DFT results

r²SCAN predicts that Zn2Pt4Pd3 in C2/m has a plasma energy of 5.44 eV, a r.m.s. Fermi speed of 4.55 ×10⁵ m/s, a product of electrical resistivity ρ and carrier mean free path λ of 8.38 ×10⁻¹⁶ Ω m², a lowest free-carrier plasma energy of 3.68 eV, a largest principal value of ω_p of 6.67 eV and an electrical resistivity times electron mean free path (ρ·λ) for transport along the best axis of 5.73 ×10⁻¹⁶ Ω m².